[DFT (PBEsol)] tetragonal ZnAu3 (space group P4/mmm): ΔEf = -0.1 eV per atom
[vdW-DF-C09] rhombohedral AuPtLaZn (space group R3m) (remark: doubtful: it includes the strain energy of another functional's geometry): ΔEf = -0.7 eV per atom
[mBEEF] trigonal Mo3SSe2Te3 (space group P3m1) (remark: doubtful: it includes the strain energy of another functional's geometry): ΔEf = -0.2 eV per atom
[DFT-LDA] tetragonal GaAsSe4 (space group P-42c) (remark: doubtful: it relaxed to a cell whose proportions differ from the given one's by over 8%): ΔEf = -0.2 eV per atom
[BEEF-vdW] CaYAgTe3 (space group Cmcm): ΔEf = -1.1 eV per atom
[PET-OMat-S (machine-learned potential)] tetragonal Sn2Ag (space group I4/mcm): ΔEf = 0.0 eV per atom
[SCAN+rVV10] rhombohedral SiBiTe3 (space group R-3): ΔEf = -0.1 eV per atom
[rMS-RPBEl] trigonal PtNi2Ba2 (space group P-3m1): ΔEf = -0.3 eV per atom
[DFT (r2SCAN)] tetragonal GaCuAu4As (space group P4/mmm): ΔEf = 0.0 eV per atom
[BEEF-vdW] tetragonal ordered Zr0.5Ti0.5Au4 (space group P4/m): ΔEf = -0.3 eV per atom
[SCAN+rVV10] monoclinic Zn2SnTl2Te4 (space group C2/m) (remark: doubtful: it includes the strain energy of another functional's geometry): ΔEf = -0.3 eV per atom
[hybrid DFT (HSE06)] MgHf4InC2 (space group P-6m2) (remark: doubtful: it includes the strain energy of another functional's geometry): ΔEf = -0.7 eV per atom
[r2SCAN+rVV10] V3Si5Ge (space group C2) (remark: doubtful: it includes the strain energy of another functional's geometry): ΔEf = -0.4 eV per atom
[MS2] Li2SrSiO4 (space group I-42m): ΔEf = -2.8 eV per atom
[LAK] BeZnI2Br2 (space group C2) (remark: doubtful: it includes the strain energy of another functional's geometry): ΔEf = -1.0 eV per atom
[DFT (PBEsol)] tetragonal CuAuSrSi2 (space group I-4m2): ΔEf = -0.5 eV per atom
[DFT (PBEsol)] Sn3Si4 (space group R-3m): ΔEf = 0.1 eV per atom
[optPBE-vdW] trigonal SiBiSe3 (space group P-31m): ΔEf = -0.4 eV per atom
[SOGGA] TaMo2 (space group Fd-3m): ΔEf = 0.1 eV per atom
[SCAN+rVV10] rhombohedral CrPrO3 (space group R-3c): ΔEf = -3.3 eV per atom
[DFT (r2SCAN)] orthorhombic B4PAs2Sb (space group Pmm2): ΔEf = 0.0 eV per atom
[WC] monoclinic VMg4SbAs6 (space group Cm) (remark: doubtful: it includes the strain energy of another functional's geometry): ΔEf = -0.2 eV per atom
[MS-PBEl] ZnPtSn (space group F-43m): ΔEf = -0.5 eV per atom
[DFT-LDA] orthorhombic Ga2PdCaSi (space group Imm2) (remark: doubtful: it includes the strain energy of another functional's geometry): ΔEf = -0.6 eV per atom
[PBEsol+SOC] orthorhombic AgPdLaCa (space group Amm2) (remark: doubtful: it includes the strain energy of another functional's geometry): ΔEf = -0.5 eV per atom
[DFT (r2SCAN)] LiAg2Sc3O6 (space group C2/m): ΔEf = -2.7 eV per atom
[hybrid DFT (HSE06)] CaAu3B (space group P4mm): ΔEf = -0.3 eV per atom
[rSCAN] orthorhombic HgMg3S3Te (space group Pmm2): ΔEf = -1.2 eV per atom
[MACE-MPA-0 (machine-learned potential)] CuCdAlS3 (space group Cm): ΔEf = -0.7 eV per atom
[DFT (r2SCAN)] CuPN2 (space group I-42d) (remark: doubtful: two programs disagree under PBEsol): ΔEf = -0.3 eV per atom
[r2SCAN+rVV10] MgCd4S2Se3 (space group R3m): ΔEf = -0.9 eV per atom
[DFT (r2SCAN)] GaAlAsN (space group R3m): ΔEf = -0.4 eV per atom